Crystal & Space group & Case & Theory & Calculated band gap [eV] \\
\hline
CaMg5Se6 & C2/m & +1.6% biaxial strain in the (100) plane, other dimensions held & HSEsol & 2.84 \\
TiSe3 & Cmcm & -2.4% biaxial strain in the (010) plane & HSE06+D3(BJ) & 0.00 \\
MnCo5Sb & P4/mmm & - & HSE06 hybrid DFT & 0.00 \\
V6NiBi2 & P-62m & on the lattice of Ti6NiBi2 & GGA-PBEsol & 0.00 \\
C4H4Cl2HgN2O & P21/c & at 6 GPa & HSE06+D3 & 3.60 \\
Sc8Pt4Cu2ZnCd & P2/m & -2.4% biaxial strain in the (001) plane, other dimensions held & r2SCAN meta-GGA & 0.00 \\
ZnSn2Se3 & I4/mmm & on the lattice of CdSn2Se3 & GGA-PBEsol & 0.00 \\
Mn2HfMoO8 & Cmmm & - & HSE06 hybrid DFT & 0.00 \\
SnGe2Se3 & P21/m & - & HSE06 hybrid DFT & 0.44 \\
ZrSnO4 & I41md & - & r2SCAN meta-GGA & 2.99 \\
SnPbCd2Br4I4 & P-1 & +2.25% biaxial strain in the (100) plane & MGGAC & 2.89 \\
Li2BeSiTe4 & C2 & - & HSE12s & 2.06 \\
MgCd3Ga5 & Fmm2 & - & vdW-DF-cx & 0.00 \\
ZrNb2Mn & P4/mmm & - & r2SCAN meta-GGA & 0.00 \\
NbRuFeIn & F-43m & +1.5% biaxial strain in the (001) plane & BEEF-vdW & 0.00 \\
SnGe5Se5Te & P2/m & at 1 GPa & HSE06 hybrid DFT & 0.00 \\